First-principles data

formula	system	theory	remark	closest O···Al contact, O of the molecule to Al of the surface [Å]	Mo height of the precursor above the pristine layer's top heavy atom [Å]	Bader net charge of the adsorbate [e]
amorphous Al₂O₃ with 7.2×10¹⁴ OH/cm²	Mo(CO)6 adsorbed on a full inhibitor layer of butanoic acid (bound by nPrCOOH + OH* → C4H7O2* + H2O; 4.5 per nm²), less one molecule per cell,, 1.11 nm² cell	r²SCAN+rVV10	one patch of a glass that a learned potential made; the reference layer relaxed to a lower form; the slab has a lower form	3.32	-0.2	-0.04